First-principles data

amorphous InGaZnO4 of low density (4.75 g/cm³), Ga atom (bonded to 4 O at 1.79 to 1.87 Å), defect-free, quenched sample 4
functional: r²SCAN
remark: such values missed their lab check; a learned potential made the glass; the sign means little, as η is near 1
⁷¹Ga C_Q: -16.8 MHz
quadrupole asymmetry parameter η: 0.90